r2SCAN+U gives Ba3Fe2TeO9 (space group #194) a largest atomic magnetic moment of 3.91 μ_B, a net magnetization of 0.00 T and an energy gain of the FM state over the most stable alternative spin configuration of -23 meV per magnetic atom.

HSE06 predicts that RbSm2CuSe4 (space group Cmcm) (remark: 4f moments left out) has a net spin moment of 0.0 μB per atom.